First-principles data

When the etch step (*Si)(*SiH)Si(OH)2 + H2O(g) → (*Si)Si(OH)3 + *SiH2 (H2O breaking the Si-Si chain bond; once the site has reacted with 1 H2O) on (110)-oriented silicon in which every top surface atom carries one H atom (cell area 1.25 nm²) is calculated with HSE06-D3(BJ)//r²SCAN+rVV10 with a CCSD(T) cluster correction (remark: not checked against measurements), the adsorption energy before reaction (negative if bound) is -0.42 eV and the reaction energy (from the separated reactants to the product) is -0.41 eV.

We ran LC-ωPBE-D3(BJ)/SMD//B3LYP-D4 on NH$_{3}$-assisted hydrolysis of the Si–N bond in the silicon nitride cluster model Si(OH)$_{2}$F-NHSiH$_{3}$ in aqueous solution (associative attack at 1 molar etchant, with 3 more water molecules included explicitly) (remark: this method missed its lab check; ωB97M-V's Si-N barriers are far below those from measured etch rates) and found that its Gibbs energy barrier at 25 °C (largest rise from the reactants or any minimum reached first) is 40.9 kJ/mol and its log10 of the Eyring rate per bond in s⁻¹ (25 °C, 1 mol/L of etchant) is 5.6.

When an N atom (bonded to H and 2 Si, and to In of the surface) of intact adsorbed SiMe3(NHSiMe3) on clean InP(110) surface (θ = 0.68 nm⁻²) is calculated with HSE06 ΔSCF on r²SCAN+rVV10 geometries (remark: not checked against measurements), the core-level N 1s binding-energy shift (relative to N bonded to H and 2 Si in gaseous SiMe3(NHSiMe3)) is 0.42 eV.

When a vanadium atom occupying a Li lattice site in ferroelectric LiNbO$_{3}$ in R3c is calculated with HSE06 hybrid DFT, the distance from the V atom to its nearest neighbour, O (charge +4) is 1.75 Å, the displacement of the V atom from the lattice site (charge +4) is 0.07 Å, the distance from the V atom to its nearest neighbour, O (charge +3) is 1.77 Å, the displacement of the V atom from the lattice site (charge +3) is 0.16 Å, the distance from the V atom to its nearest neighbour, O (charge +2) is 1.96 Å and the displacement of the V atom from the lattice site (charge +2) is 0.14 Å.

We ran rev-vdW-DF2 on NH2 adsorbed on Mo(110) precovered with 2.3 acac per nm² (1.75 nm² cell, acac: acetylacetonate) (remark: the layer rearranges into a lower form than its reference) and found that its shortest bond from adsorbate N to surface Mo is 2.17 Å and its N-H bond length within the adsorbate is 1.02 Å.

We ran r²SCAN on HSE06 geometries on a B vacancy defect paired with antisite N on the B sublattice in h-BN in P6$_{3}$/mmc (at the measured lattice, charge 0, spin 1/2, about Cs symmetry, nucleus: N with 2 B at 1.38 to 1.40 Å, 2.47 Å from the atom with the most spin) (remark: in a test radical the isotropic part was over 25% off the all-electron value) and found that its isotropic ¹⁴N hyperfine coupling a is 106 MHz and its axial ¹⁴N hyperfine coupling b (A∥ = a + 2b) is 19.3 MHz.

When the gas-phase oxidative addition Cu(acac) + N2H4 → Cu(acac)(NH2)2 (acac: acetylacetonate) is calculated with ωB97X-D3(BJ), the reaction entropy at 298 K and 1 bar is -170.1 J/(mol K) and the zero-point contribution to the reaction enthalpy is 0.7 kJ/mol.

When a native Ga interstitial paired with an In atom occupying a Ga lattice site in GaN (net charge +1 e) is calculated with r2SCAN meta-GGA, the Bader charge of N (one atom 4.6 Å from the defect's centre) is -1.60 e.